compound	space group	case	method	surface energy γ [J/m2]
Be2BaSe3(010) slab	#63	-	r2SCAN+rVV10	0.4
Ni4YKAs4(001) slab	#123	no spin	r²SCAN	0.4